First-principles data

Crystal & Symmetry & Case & Functional & Remark & E$_{vac}$ − E$_{VBM}$ [eV] \\
\hline
Ba2InPbP & P21/m & (010) surface, 9.5 Å film & r²SCAN & - & 3.24 \\
monoclinic Cr$_2$Ag$_2$SiS$_6$ (010) & #12 & 10.2 Å thick film & WC & not the ground state & 4.99 \\
tetragonal AlNbO$_4$ (aluminum niobium oxide) & #109 & (110) slab, 9.1 Å thick film & HSE & - & 8.86 \\
triclinic PtTeCl$_2$ & #2 & ultrathin sheet, 4-layer-thick film & rev-vdW-DF2 & - & 6.87 \\
orthorhombic FeGeOSe & #29 & ultrathin sheet, 2-layer-thick film & HSE & not the ground state; doubtful: the cells may differ in a second way, such as a distortion that only some of them made, so their differences needn't come from the stated change & 5.16 \\
ReTe$_2$ (rhenium telluride) & - & ultrathin sheet & HSE & - & 5.05 \\
hexagonal CsSnBi intermetallic & #186 & (10-10) slab, 4.0 Å thick film & N12 & - & 3.49 \\
trigonal SnP$_2$O$_6$F$_2$ & #147 & ultrathin sheet, 1L & rev-vdW-DF2 & - & 8.88 \\
PbBiO2Cl & Cmcm & (110) surface, 10.2 Å film & OFR2 & - & 5.31 \\
orthorhombic YTaO$_4$ (yttrium tantalum oxide) & #31 & (100) slab, 3.5 Å thick film & r²SCAN & - & 6.12 \\
trigonal NiRe$_2$O$_8$ (nickel rhenium oxide) & #164 & ultrathin sheet, 2-layer-thick film & r²SCAN+rVV10 & - & 8.12 \\
rhombohedral GeP & #166 & ultrathin sheet, 1L & LDA & - & 5.69 \\
NaSrAs & F-43m & (110) surface, 15.1 Å film & SOGGA & - & 3.57 \\
monoclinic FeSeS (010) & #14 & 8.3 Å thick film & r²SCAN+rVV10 & - & 5.14 \\
CuAsO$_2$ & - & neutral V$_{\mathrm{O}}$ defect in a sheet, simulation box of 32 atoms & GGA-PBEsol & doubtful & 4.55 \\
monoclinic K$_2$Sn$_3$Te$_5$ (potassium tin telluride) & #12 & (100) slab, 20.4 Å thick film & LDA & - & 3.92 \\